First-principles data

| formula | system | method | remark | net spin polarization N↑ − N↓ in charge state 0 [μ_B] |
|---|---|---|---|---|
| substitutional P on the Si site with added H near the SiO2/4H-SiC{0001} interface | 5.8 Å into the 4H-SiC from interface 1, the Si face, (0001), of 4H-SiC against SiO2 | HSE06 | one site in one model; the passivant doesn't stay bonded at the defect | 0.00 |